Computed values

PBEsol on rescaled r²SCAN geometries gives B trapped at a vacancy of Si in Mo3Si (Pm-3n) (B next to 12 Mo, including the vacancy's formation, B taken from B2H6 with release of H2, removed Si referred to the pure element) (remark: not checked against measurements) a solution energy (without zero-point energy) of 2.02 eV and a solution energy (with zero-point energy from r2SCAN) of 1.64 eV. PBEsol on r²SCAN geometries gives Ca on a lattice site (CaTa) in Ta (#229) (remark: not checked against measurements; may not be converged with the cell's size) a solution energy (against bulk Ca) of 3.15 eV. r²SCAN gives a Zr atom occupying a Ru lattice site (ZrRu) in RuAl (#221) (remark: not checked against measurements) a solution energy (against bulk Zr and bulk Ru) of 0.38 eV. HSE06 on r²SCAN geometries gives Be dissolved interstitially in amorphous silicon nitride SiN:H with 20% H (charge +1, Fermi level at mid-gap, mean over cells' lowest sites) (remark: not checked against measurements; the glass is a bond-switching model; an electronic state is unsure; the glass settled further in some cells; the guest binds to a flaw of the glass in some cells) a solution energy (against a free Be atom) of -3.50 eV. PBEsol on r²SCAN geometries gives interstitial W in amorphous SiO₂ (charge +3, Fermi level at mid-gap, mean over cells' lowest sites) (remark: not checked against measurements; a learned potential made the glass) a solution energy (against bulk W) of 9.56 eV and a solution energy (against a free W atom) of 0.42 eV. RPBE on r²SCAN geometries predicts that Ag on Ir's site in IrAl (Pm-3m) (remark: not checked against measurements) has a solution energy (against bulk Ag and bulk Ir) of 2.20 eV. rev-vdW-DF2 on r²SCAN+rVV10 geometries predicts that one Ne atom in Al₂SiO₅ with an amorphous structure (at one cell's lowest site, centred 2.62 Å from the nearest atom of the undisturbed glass, closest contact Ne to O 2.66 Å) (remark: not checked against measurements; a learned potential made the glass) has a solution energy (from the free gas, negative if bound) of 0.01 eV. RPBE on r²SCAN geometries gives a La atom occupying a W lattice site (LaW) in W₂C (#162) (rich limits set by the pure elements or spontaneous vacancies, ignoring other compounds) (remark: not checked against measurements) a solution energy (W-rich, La from bulk La) of 3.01 eV and a solution energy (C-rich, La from bulk La) of 2.96 eV. r²SCAN+rVV10 on rescaled r²SCAN geometries gives C trapped at a vacancy of Zr in ZrSi2 (Cmcm) (C next to 3 Si and 1 Zr, including the vacancy's formation, C taken from CH4 with release of H2, removed Zr referred to the pure element) (remark: not checked against measurements) a solution energy (without zero-point energy) of 6.43 eV and a solution energy (with zero-point energy from r2SCAN) of 5.88 eV. r²SCAN predicts that V on Al's site in NbAl3 (I4/mmm) (the lowest of the inequivalent sites) (remark: not checked against measurements) has a solution energy (against bulk V and bulk Al) of 1.22 eV. PBEsol on r²SCAN geometries predicts that Cr on Si's site in TaSi2 (P6222) (rich limits set by the pure elements or spontaneous vacancies, ignoring other compounds) (remark: not checked against measurements) has a solution energy (Ta-rich, Cr from bulk Cr) of 1.14 eV and a solution energy (Si-rich, Cr from bulk Cr) of 2.01 eV. r²SCAN gives Ag on Al's site in Ta2AlC (P63/mmc) (remark: not checked against measurements) a solution energy (against bulk Ag and bulk Al) of 1.28 eV. PBEsol on r²SCAN geometries gives Zn interstitial in a-SiOCN with 11% H (charge +1, Fermi level at mid-gap, mean over cells' lowest sites) (remark: not checked against measurements; the glass is a bond-switching model) a solution energy (against bulk Zn) of 2.40 eV and a solution energy (against a free Zn atom) of 0.82 eV. r²SCAN gives a Li atom occupying a Ti lattice site (LiTi) in Ti₂CN (#141) (an ordered alloy) (remark: not checked against measurements) a solution energy (against bulk Li and bulk Ti) of 3.06 eV. r²SCAN predicts that the V_Rh–Br complex in RhAl (#221) (Br next to 8 Al and 6 Rh, including the vacancy's formation, Br taken from HBr with release of H2, removed Rh referred to the pure element) (remark: not checked against measurements) has a solution energy (without zero-point energy) of 6.74 eV and a solution energy (with zero-point energy) of 6.73 eV. PBE0-D3(BJ) on r²SCAN+rVV10 geometries gives one H2 molecule in amorphous In2O3 (at one cell's lowest site, centred 2.22 Å from the nearest atom of the undisturbed glass, closest contact H to O 2.10 Å) (remark: not checked against measurements; a learned potential made the glass; for the intact gas, which may also react with the glass) a solution energy (from the free gas, negative if bound) of 0.53 eV. PBEsol on rescaled r²SCAN geometries gives S at an interstitial site (Sᵢ) in Ru₂Al₃ (#139) (most stable site, S next to 2 Al and 4 Ru, S taken from S2 gas) (remark: not checked against measurements) a solution energy (without zero-point energy) of 1.16 eV and a solution energy (with zero-point energy from r2SCAN) of 1.21 eV. r²SCAN predicts that a vanadium atom occupying a Ti lattice site in TiSi (#62) (remark: not checked against measurements) has a solution energy (against bulk V and bulk Ti) of 0.86 eV. PBEsol on r²SCAN geometries gives an extra Rh atom in amorphous SrTiO3 (charge -1, Fermi level at mid-gap, mean over cells' lowest sites) (remark: not checked against measurements; a learned potential made the glass) a solution energy (against bulk Rh) of 3.12 eV and a solution energy (against a free Rh atom) of -3.55 eV. r²SCAN+rVV10 on r²SCAN geometries gives an extra Mo atom in amorphous Zr2Al2O7 (charge +5, Fermi level at mid-gap, mean over cells' lowest sites) (remark: not checked against measurements; a learned potential made the glass) a solution energy (against bulk Mo) of 1.57 eV and a solution energy (against a free Mo atom) of -4.41 eV. PBEsol on r²SCAN geometries gives a Cd atom occupying a Si lattice site (CdSi) in Ni₃Si (#221) (remark: not checked against measurements) a solution energy (against bulk Cd and bulk Si) of 2.94 eV. PBEsol on r²SCAN geometries predicts that interstitial Ag in Ti3SiC2 (P63/mmc) (remark: not checked against measurements) has a solution energy (against bulk Ag) of 2.15 eV. r²SCAN predicts that the V_Ni–O complex in NiSi₂ (#225) (O next to 2 Si, including the vacancy's formation, O taken from O2 gas, removed Ni referred to the pure element) (remark: not checked against measurements) has a solution energy (without zero-point energy) of 0.39 eV and a solution energy (with zero-point energy) of 0.43 eV. r²SCAN gives an extra Ir atom in amorphous ZrO2 (charge +1, Fermi level at mid-gap, mean over cells' lowest sites) (remark: not checked against measurements; a learned potential made the glass) a solution energy (against bulk Ir) of 2.44 eV and a solution energy (against a free Ir atom) of -4.66 eV.